{"compound": "hydroxylated monoclinic ZrO2(-111), with 4.5 bridging OH per nm²", "system": "surface Zr atom (bonded to 6 O, and to N of the adsorbate; 1.5 Å below the adsorbate-free surface's top heavy atom; one of 2 alike) beside the adsorbed product of the step O-H* + Zr(NMe2)4 → O-Zr(NMe2)3* + HNMe2, coverage 0.75 per nm²", "method": "HSE06 ΔSCF on r2SCAN+rVV10 geometries", "remark": "its lab check passed, but had no case like this; its calibration, in a metal, may not carry over; the product may have lower forms; less sure for a transition metal in a compound", "core-level Zr 3d5/2 binding energy (from the vacuum level of the adsorbate-free surface, calibrated to one measured line) [eV]": 186.06}
{"compound": "OH-covered SiO2 (101) surface (α-cristobalite model) with 4.9 (Si-O)3Si-OH groups per nm²", "system": "etch step (*O)2(*S)SiF + HF(g) + HF(g) → (*O)(*S)SiF2 + *OH + HF(g) (HF breaking the Si-O back bond, with a second HF as the proton's relay; S in place of one of the site's O neighbours), simulation cell with a 1.63 nm² cross-section parallel to the surface", "method": "transition-state theory on RPBE//r2SCAN+rVV10", "remark": "r2SCAN+rVV10 missed its lab check on barriers; a higher saddle may lie on the way", "log10 of the rate constant of crossing the barrier in s⁻¹ (from the adsorbed state, 25 °C)": -18.3, "log10 of the rate constant of crossing the barrier in s⁻¹ (from the adsorbed state, 250 °C)": -5.4, "log10 of the rate constant of crossing the barrier in s⁻¹ (from the adsorbed state, 600 °C)": 1.4}
{"compound": "Si at the Σ5 (310)[001] symmetric tilt grain boundary of Rh (fcc)", "system": "1.09 solutes per nm² of boundary", "method": "r²SCAN", "remark": "this method missed its lab check", "segregation energy from its most stable site in bulk Rh (negative if bound) (most stable site) [eV]": -0.68}
{"compound": "a-InGaZnO (In:Ga:Zn = 1:4:1)", "system": "O atom (bonded to 3 Ga at 1.85 to 1.97 Å), undefected host, quenched structure no. 2", "method": "r²SCAN", "remark": "such values missed their lab check; a learned potential made the glass", "quadrupole coupling C_Q of ¹⁷O [MHz]": 5.55, "field-gradient asymmetry η": 0.51}
{"compound": "amorphous InGaZnO4 of low density (5.53 g/cm³)", "system": "In atom (bonded to 5 O at 2.01 to 2.20 Å), defect-free, quenched sample 4", "method": "HSE06 on r2SCAN geometries", "remark": "such values missed their lab check, which had only other elements; a learned potential made the glass", "quadrupole coupling C_Q of ¹¹⁵In [MHz]": -147}
{"compound": "ZrO2:Si (polar orthorhombic, Pca2_1) with Si on 6.25% of cation sites and 1.56% of O sites vacant, the vacancies uncompensated", "system": "stress-free, one Zr30Si2O63 SQS, homogeneous ferroelectric reversal along the tetragonal-mediated path", "method": "HSE06 on r2SCAN+rVV10 geometries", "calculated band gap (at the transition state) [eV]": 1.93}
{"compound": "bare W(110) surface", "system": "reaction Mo(PhEt)2 → C16H19Mo* + H* (by C-H scission; Mo(PhEt)2 = bis(ethylbenzene)molybdenum) at a full inhibitor layer of (dimethylamino)trimethylsilane (bound by SiMe3(NMe2) → SiC5H14N* + ½ H2; 2.0 per nm²), cell footprint 1.48 nm²", "method": "optB88-vdW//r2SCAN+rVV10", "remark": "not checked against measurements; an unconfirmed saddle; other bonds change too; the inhibitors move aside, over an unknown barrier", "activation barrier (from the adsorbed state) [eV]": 2.18}
{"compound": "SiO2 on Si(001) under 1.5% biaxial tension", "system": "Si atom (bonded to 3 O at 1.64 to 1.65 Å and 1 Si at 2.43 Å; 1.3 Å into the amorphous SiO2 from the interface) in a stack", "method": "HSE06", "remark": "one small model of the interface", "intrinsic-atomic-orbital (IAO) charge of Si (ground state) [e]": 1.49}